r2SCAN+rVV10 gives triclinic Bi$_4$Cd$_3$As$_2$(02-1) [P-1] a workfunction of 4.25 eV.